{"compound": "W₂La₃N₆(101) slab", "space_group": "I4/mmm", "system": "film 11.7 angstroms in thickness", "method": "rev-vdW-DF2", "mean density of states in a window of roughly ±0.2 eV centred on E_F [states/eV per atom]": 0.242}
{"compound": "Cu₂Pt(101̄0) slab", "space_group": "P3̄m1", "system": "film 4.6 angstroms in thickness", "method": "TM", "mean density of states in a window of roughly ±0.2 eV centred on E_F [states/eV per atom]": 0.637}
{"compound": "Ga₅Zn₂Ag₄(110) slab", "space_group": "C2/m", "system": "film 8.7 angstroms in thickness", "method": "GGA-PBEsol", "mean density of states in a window of roughly ±0.2 eV centred on E_F [states/eV per atom]": 0.304}
{"compound": "Ag₃Pd(100) slab", "space_group": "Pmmn", "system": "film 7.0 angstroms in thickness", "method": "BLYP", "remark": "doubtful", "mean density of states in a window of roughly ±0.2 eV centred on E_F [states/eV per atom]": 0.343}
{"compound": "Ni₂Pt(100) slab", "space_group": "C2/m", "system": "film 7.7 angstroms in thickness", "method": "N12", "mean density of states in a window of roughly ±0.2 eV centred on E_F [states/eV per atom]": 1.576, "DOS spin polarization near E_F [%]": -69.24, "maximum spin magnetic moment on a single atom [Bohr magnetons]": 0.775}
{"compound": "Ga₂YLa", "space_group": "P4/mmm", "method": "r2SCAN+SOC", "mean density of states in a window of roughly ±0.2 eV centred on E_F [states/eV per atom]": 0.490, "mean Fermi velocity ⟨v_F⟩ [10⁵ m/s]": 4.625}
{"compound": "GeSbTe₃", "space_group": "R3m", "system": "2D sheet, 2L", "method": "r2SCAN-L", "remark": "doubtful", "mean density of states in a window of roughly ±0.2 eV centred on E_F [states/eV per atom]": 0.487}
{"compound": "Pd₂Pt₃(110) slab", "space_group": "I4/mmm", "system": "film 5.8 angstroms in thickness", "method": "GGA-PBEsol", "mean density of states in a window of roughly ±0.2 eV centred on E_F [states/eV per atom]": 1.907}
{"compound": "Sr2Ag", "system": "(101) film, about 10 Å thick, with In for the outermost Sr", "method": "SOGGA", "remark": "doubtful", "mean density of states in a window of roughly ±0.2 eV centred on E_F [states/eV per atom]": 0.794}
{"compound": "TaZr₂SiC₄(112̄0) slab", "space_group": "P3m1", "system": "film 5.1 angstroms in thickness", "method": "HSE", "mean density of states in a window of roughly ±0.2 eV centred on E_F [states/eV per atom]": 0.228}
{"compound": "RhLaGeO(100) slab", "space_group": "P4/nmm", "system": "film 6.2 angstroms in thickness", "method": "GAM", "mean density of states in a window of roughly ±0.2 eV centred on E_F [states/eV per atom]": 0.398}
{"compound": "Fe3Al", "space_group": "P63/mmc", "system": "(0001) surface, 10.3 Å film", "method": "r²SCAN", "mean density of states in a window of roughly ±0.2 eV centred on E_F [states/eV per atom]": 0.682, "DOS spin polarization near E_F [%]": -50.19, "maximum spin magnetic moment on a single atom [Bohr magnetons]": 2.852}
{"compound": "Zn7Al", "space_group": "I4/mmm", "system": "(100) surface, 3.9 Å film", "method": "GGA-PBEsol", "mean density of states in a window of roughly ±0.2 eV centred on E_F [states/eV per atom]": 0.435}
{"compound": "Zr3Te", "system": "(110) film, about 10 Å thick, with Se for the outermost Te", "method": "GGA-PBEsol", "mean density of states in a window of roughly ±0.2 eV centred on E_F [states/eV per atom]": 1.211}
{"compound": "Al₅NiCo₂Ru₂", "system": "(112̄0)-cut slab, thickness t ≈ 8 Å (ordered-cell indices)", "method": "HSE", "mean density of states in a window of roughly ±0.2 eV centred on E_F [states/eV per atom]": 0.351}
{"compound": "Cu₃Au₂(0001) slab", "space_group": "R3̄m", "system": "film 10.7 angstroms in thickness", "method": "PBEsol+SOC", "mean density of states in a window of roughly ±0.2 eV centred on E_F [states/eV per atom]": 0.286}
{"compound": "Sn₂InAu₈(001) slab", "space_group": "C2/m", "system": "film 19.3 angstroms in thickness", "method": "GGA-PBEsol", "remark": "doubtful: the cells may differ in a second way, such as a distortion that only some of them made, so their differences needn't come from the stated change", "mean density of states in a window of roughly ±0.2 eV centred on E_F [states/eV per atom]": 0.378}
{"compound": "InRh₂U₂(100) slab", "space_group": "P4/mbm", "system": "film 7.5 angstroms in thickness", "method": "BEEF-vdW", "mean density of states in a window of roughly ±0.2 eV centred on E_F [states/eV per atom]": 1.950, "DOS spin polarization near E_F [%]": 72.03, "maximum spin magnetic moment on a single atom [Bohr magnetons]": 2.541}
{"compound": "MnSnAgTe₃", "system": "(001)-cut slab, thickness t ≈ 9 Å (ordered-cell indices)", "method": "DFT-LDA", "mean density of states in a window of roughly ±0.2 eV centred on E_F [states/eV per atom]": 0.248, "DOS spin polarization near E_F [%]": 89.32, "maximum spin magnetic moment on a single atom [Bohr magnetons]": 4.175}
{"compound": "In₄IrCa(001) slab", "space_group": "Pmma", "system": "film 7.4 angstroms in thickness", "method": "GGA-PBEsol", "mean density of states in a window of roughly ±0.2 eV centred on E_F [states/eV per atom]": 0.880}
{"compound": "LaPdGe2", "space_group": "Cmcm", "method": "r²SCAN", "mean density of states in a window of roughly ±0.2 eV centred on E_F [states/eV per atom]": 0.365}
{"compound": "Sc4Ru3Si", "space_group": "P4/mmm", "system": "(110) surface, 11.4 Å film", "method": "GGA-PBEsol", "mean density of states in a window of roughly ±0.2 eV centred on E_F [states/eV per atom]": 0.619}
{"compound": "BiSn₂AgNi₃", "space_group": "Cm", "method": "r²SCAN", "mean density of states in a window of roughly ±0.2 eV centred on E_F [states/eV per atom]": 0.511}
{"compound": "Ru₂Y₄Mg₃(110) slab", "space_group": "P2/m", "system": "film 13.6 angstroms in thickness", "method": "r²SCAN", "mean density of states in a window of roughly ±0.2 eV centred on E_F [states/eV per atom]": 0.729}